DFT results

According to transition-state theory on r²SCAN+rVV10, the reaction [C4H11O3P]* + Mo(CO)6 → [C4H11O3P]Mo(CO)5* + CO at a full inhibitor layer of butylphosphonic acid (bound by BuPO3H2 → PC4H10O3* + ½ H2; 5.4 per nm²) on clean W(110) (1.48 nm² supercell, gas pressure 10 Pa) (remark: not checked against measurements; from a constrained structure, not a true saddle; the final products' energy is unknown; with estimated vibrations) has a log10(r_net / s⁻¹) per site at 150 °C, competing reactions neglected of -60.5, a log10(r_net / s⁻¹) per site at 250 °C, competing reactions neglected of -49.4 and a log10(r_net / s⁻¹) per site at 350 °C, competing reactions neglected of -41.9.

At the transition-state theory on optB88-vdW//r²SCAN+rVV10 level, the reaction C5H13O2Si* + H2O → C5H14O3Si + H* at a full inhibitor layer of trimethoxy(propyl)silane (bound by Si(nPr)(OMe)3 + H* → SiC5H13O2* + CH4O; 2.5 per nm²) on OH-terminated amorphous HfO2 (6.7 OH nm⁻²) (1.19 nm² supercell, gas pressure 10 Pa) (remark: r2SCAN+rVV10 missed its lab check on layers' densities and losses; a higher saddle may lie on the way; one patch of a glass that a learned potential made; the loss may only thin the layer; with estimated vibrations) shows a log10(r_net / s⁻¹) per site at 150 °C, competing reactions neglected of -9.9, a log10(r_net / s⁻¹) per site at 250 °C, competing reactions neglected of -8.0, a log10(r_net / s⁻¹) per site at 350 °C, competing reactions neglected of -6.6 and a log10(r_net / s⁻¹) per site at 450 °C, competing reactions neglected of -5.6.

At the transition-state theory on optB88-vdW//r²SCAN+rVV10 level, the reaction O-[C3H9Si]* + MoO2Cl2 → O-MoOCl2(O[C3H9Si])* at a full inhibitor layer of (diethylamino)trimethylsilane (bound by SiMe3(NEt2) + H* → SiC3H9* + C4H11N; 2.8 per nm²) on OH-terminated amorphous SiO2 (4.1 OH nm⁻²) (1.45 nm² supercell, gas pressure 10 Pa) (remark: not checked against measurements; one patch of a glass that a learned potential made; the product can fall back, so it assumes a further step that takes 1 s; the slab has a lower form; with estimated vibrations) shows a log10(r_net / s⁻¹) per site at 250 °C, competing reactions neglected of -12.3, a log10(r_net / s⁻¹) per site at 400 °C, competing reactions neglected of -12.8 and a log10(r_net / s⁻¹) per site at 550 °C, competing reactions neglected of -13.1.

At the transition-state theory on optB88-vdW//r²SCAN+rVV10 level, the reaction [C2H3O2]* + MoCl5 → Cl* + [C2H3O2]MoCl4 at a full inhibitor layer of acetic acid (bound by AcOH + NH2* → C2H3O2* + NH3; 4.3 per nm²) on amorphous Si3N4 with 4.3 NH2 and 4.3 NH per nm² (1.16 nm² cell, gas at 10 Pa) (remark: not checked against measurements; an unconfirmed saddle; its edge-sharing tetrahedra may be unusually reactive; one patch of a glass that a learned potential made; the slab has a lower form; with estimated vibrations) shows a log10(r_net / s⁻¹) per site at 250 °C, competing reactions neglected of -12.0, a log10(r_net / s⁻¹) per site at 400 °C, competing reactions neglected of -9.8 and a log10(r_net / s⁻¹) per site at 550 °C, competing reactions neglected of -8.3.

According to transition-state theory on HSE06-D3(BJ)//r²SCAN+rVV10, the reaction O-H* + Mo(MeCp)(CO)2(NO) → O-Mo(CO)2(NO)* + MeCpH (Mo(MeCp)(CO)2(NO) = dicarbonyl(methylcyclopentadienyl)(nitrosyl)molybdenum) at a full inhibitor layer of acetylacetone (enol) (bound by Hacac + OH* → C5H7O2* + H2O; 3.6 per nm²), less one molecule per cell, on amorphous Al2O3 with 7.2 OH per nm² (1.11 nm² cell, gas at 10 Pa) (remark: not checked against measurements; one patch of a glass that a learned potential made; the slab has a lower form; with estimated vibrations) has a log10(r_net / s⁻¹) per site at 150 °C, competing reactions neglected of -18.7, a log10(r_net / s⁻¹) per site at 250 °C, competing reactions neglected of -15.5 and a log10(r_net / s⁻¹) per site at 350 °C, competing reactions neglected of -13.4.

At the transition-state theory on r²SCAN+rVV10 level, the reaction TaCl5 → TaCl4* + Cl* at a full inhibitor layer of aniline (bound by aniline → C6H6N* + ½ H2; 2.6 per nm²), less one molecule per cell, on clean Mo(110) (1.54 nm² supercell, gas pressure 10 Pa) (remark: not checked against measurements; the product can fall back, so it assumes a further step that takes 1 s; with estimated vibrations) shows a log10(r_net / s⁻¹) per site at 250 °C, competing reactions neglected of -4.1, a log10(r_net / s⁻¹) per site at 400 °C, competing reactions neglected of -3.2 and a log10(r_net / s⁻¹) per site at 550 °C, competing reactions neglected of -2.6.

According to transition-state theory on r²SCAN+rVV10, the reaction [C4H8S]H* + RuO4 → [C4H8S]ORuO2(OH)* at a full inhibitor layer of butanethiol (bound by BuSH → C4H9S* + ½ H2; 5.7 per nm²) on clean Ru(0001) (1.57 nm² supercell, gas pressure 10 Pa) (remark: not checked against measurements; each molecule is taken to wait as the bound ion; the adsorbed precursor is ionized, so this holds only at about one per cell; with estimated vibrations) has a log10(r_net / s⁻¹) per site at 150 °C, competing reactions neglected of -4.5, a log10(r_net / s⁻¹) per site at 250 °C, competing reactions neglected of -2.0 and a log10(r_net / s⁻¹) per site at 350 °C, competing reactions neglected of -1.6.

At the transition-state theory on r²SCAN+rVV10 level, the reaction [C4H9S]* + HfCl4 → Cl* + [C4H9S]HfCl3 at a full inhibitor layer of butanethiol (bound by BuSH → C4H9S* + ½ H2; 5.6 per nm²), less one molecule per cell, on clean TiN(100) surface (1.78 nm² supercell, gas pressure 10 Pa) (remark: not checked against measurements; from a constrained structure, not a true saddle; in the adsorbed product the ligand only bridges to the surface; other bonds change too; the constraint may raise the top; the products lie above the transition state; the reference layer relaxed to a lower form; the separated products may be too high; with estimated vibrations) shows a log10(r_net / s⁻¹) per site at 150 °C, competing reactions neglected of -8.1, a log10(r_net / s⁻¹) per site at 250 °C, competing reactions neglected of -6.8 and a log10(r_net / s⁻¹) per site at 350 °C, competing reactions neglected of -5.8.